GeSe in Cmcm
functional: r2SCAN+rVV10
DOS within ~0.2 eV of E_F: 0.078 states/eV per atom

InB₄PSbAs₃ in P1, #1
functional: optB86b-vdW
remark: doubtful: it includes the strain energy of another functional's geometry
ΔE_f: 0.15 eV/atom